Computed values

With r2SCANh, we obtain for Ca24Sn4O31S [P4mm, tetragonal] a calculated band gap with SOC of 4.17 eV, a calculated density of 3.74 g/cc and an energy relative to the most stable decomposition products of 34 meV per atom.
With HSE06+D3, we obtain for B3AsP2 [Cmc2_1, orthorhombic] a calculated band gap with SOC of 1.62 eV and an energy relative to the most stable decomposition products of 13 meV per atom.
With HSE, we obtain for Sb20S3F54 [P1] a calculated band gap with SOC of 3.94 eV.
Calculations on Y7Al16SbN24 [Pm, monoclinic] with r2SCANh yield a calculated band gap with SOC of 2.31 eV, a calculated density of 4.22 g/cc and an energy relative to the most stable decomposition products of 142 meV per atom.
Calculations on K4Ba4Bi4HfSn3O24 [Fmmm] with HSE yield a calculated band gap with SOC of 0.77 eV.
With HSE, we obtain for In2Ga7AlAs10 [P1] a calculated band gap with SOC of 1.22 eV.
Calculations on NiIn6Hf(BO3)8 [R-3] with HSE yield a calculated band gap with SOC of 4.83 eV.
Calculations on Ca8PtGe15O40 [Cm, monoclinic] with r2SCANh yield a calculated band gap with SOC of 2.68 eV, a calculated density of 5.40 g/cc and an energy relative to the most stable decomposition products of 23 meV per atom.
Calculations on RuC16S7F48 [Cm] with HSE yield a calculated band gap with SOC of 2.91 eV.
Calculations on Cu2Ga2W3MoO16 [Pc] with HSE yield a calculated band gap with SOC of 1.78 eV, a calculated density of 7.44 g/cc and an energy relative to the most stable decomposition products of 56 meV per atom.
With r2SCANh, we obtain for Cu16ZnGa6ZrB8S32 [P1, triclinic] a calculated band gap with SOC of 1.33 eV, a calculated density of 4.27 g/cc and an energy relative to the most stable decomposition products of 36 meV per atom.
With HSE, we obtain for Gd16Si7O36(AsO4) [P1] a calculated band gap with SOC of 2.26 eV.
Calculations on NaLi4Mg4Zn5BeAl5Te20 [I-4, tetragonal] with HSE yield a calculated band gap with SOC of 2.47 eV.
With HSE, we obtain for Al7GeW12O48 [P1, triclinic] a calculated band gap with SOC of 2.88 eV.
With HSE, we obtain for PtHf3Ti12O32 [C2] a calculated band gap with SOC of 3.45 eV, a calculated density of 5.96 g/cc and an energy relative to the most stable decomposition products of 42 meV per atom.
Calculations on Mg11ZnSe12 [P3m1, trigonal] with HSE yield a calculated band gap with SOC of 2.80 eV.
Calculations on PbTi7Sn8F48 [Fm-3m, cubic] with HSE yield a calculated band gap with SOC of 1.71 eV.
Calculations on Rb3Ta3W13S32 [P-6m2, hexagonal] with HSE yield a calculated band gap with SOC of 1.90 eV.
With HSE, we obtain for AuSc18Ga5O36 [P-1, triclinic] a calculated band gap with SOC of 3.07 eV, a calculated density of 4.65 g/cc and an energy relative to the most stable decomposition products of 39 meV per atom.
Calculations on Cu16B15PSe16S16 [P1, triclinic] with r2SCANh yield a calculated band gap with SOC of 1.51 eV, a calculated density of 4.95 g/cc and an energy relative to the most stable decomposition products of 51 meV per atom.
Calculations on LaY3Al4O12 [Pm, monoclinic] with HSE yield a calculated band gap with SOC of 6.78 eV.
With r2SCANh, we obtain for Ag16Cd7PdSi8Se24S8 [Cm, monoclinic] a calculated band gap with SOC of 0.63 eV, a calculated density of 5.28 g/cc and an energy relative to the most stable decomposition products of 47 meV per atom.
Calculations on Hf7ZrO16 [P1, triclinic] with HSE yield a calculated band gap with SOC of 5.88 eV.
With HSE06+D3, we obtain for TlRe8Te8Se8Cl31 [P1, triclinic] a calculated band gap with SOC of 1.89 eV, a calculated density of 4.96 g/cc and an energy relative to the most stable decomposition products of 26 meV per atom.